DFT results

Crystal  Symmetry  Case  Theory  Remark  Relative energy E_rel (reference: Pmn21 ordering) [meV per atom]
Pb3 S4 Sn1  P4/mmm  atomic ordering with P4/mmm symmetry  PBE0  doubtful: it includes the strain energy of another functional's geometry  15.86
As1 Cu3 S4  Pc  -  rMS-RPBEl  doubtful: it includes the strain energy of another functional's geometry  64.94
F1 H1 Mg1  Ima2  -  LDA  doubtful: it includes the strain energy of another functional's geometry  0.477
S1 Se3 Zn4  Pm  -  HSE06  -  3.058
Li3 O4 Ta1  Pm  -  PET-OMat-S (machine-learned potential)  -  181.9
Mg2GaSbN4  Pmc21  -  PBEsol  -  54.62
S1 Se1 Sn1  Cmc2_1  -  B1WC  doubtful: it includes the strain energy of another functional's geometry  9.012